[DFT-HSE06] AgIn2SbTe2 [Cmc21]: calculated min. direct gap = 0.525 eV, harmonic average of the effective mass of holes over crystal directions = 0.757 m0
[MACE-MPA-0 (machine-learned potential)] Ni3Si [I4/mmm], neutral Si vacancy, 32-atom cell, Ni-rich: formation energy = 1.61 eV
[DFT-HSE06] thortveitite-type indium germanate, calcium replacing indium, 1 in 6: calculated widest gap in the density of states around E_F = 2.568 eV, calculated energy separation between the highest filled and lowest empty states = 1.333 eV, total spin magnetic moment of the cell = 1 Bohr magnetons, highest spin moment of any atom = 0.488 Bohr magnetons [experiment: undoped In2Ge2O7 (C2/m): band gap 4.43 eV]
[MS0] Y3AgPd8Bi4 [I4/mmm] (remark: doubtful: it includes the strain energy of another functional's geometry): ΔE_f = -0.53 eV/atom